Simulation summary

According to AM05, C49 TiSi2 (Cmcm) (-2% biaxial strain in the (100) plane) has a computed band gap of 0.00 eV. When unstrained TiSi2 (C49, Cmcm) is measured, the band gap is 0 eV (metallic, no gap).
At the r2SCAN level, gallium bismide (#225) shows a computed band gap of 0.00 eV.
At the LDA level, SbN9 (R-3) shows a computed band gap of 2.70 eV.
According to HSE06, Sc<sub>2</sub>Sn<sub>2</sub>Te<sub>5</sub> (#164) has a computed band gap of 0.41 eV.